First-principles data

Hf3 O8 Pb1 in No. 71, (001) plane strained biaxially by -3% by r²SCAN → maximum first-shell bond length around hafnium 2.088 Å, strain along the (001) plane normal 1.219 %